Simulation summary

- a-Ta2O5 (4.7 OH/nm²), N atom (in C4H14N2OZr; bonded to H, 2 C and Zr; donating an H bond to O) of the adsorbed product of the step O-Zr(NMe2)3* + H2O → O-Zr(NMe2)2(OH)* + HNMe2 (earlier: Zr(NMe2)4 binds at O-H and loses NMe2 as HNMe2), areal coverage of 0.79 per square nanometer: r2SCAN on r2SCAN+rVV10 geometries (remark: one small patch, and a learned potential made the glass; the surface is metastable, as it has a lower form; one NMe2 had taken a further hydrogen beforehand, which the equation doesn't show; the product may have lower forms) Bader charge of N (ground state) -1.23 e, Bader charge of N (with the core hole, counting its charge) -1.23 e, adsorbate's gain of Bader electrons with the core hole (which overstates the charge transfer) 0.15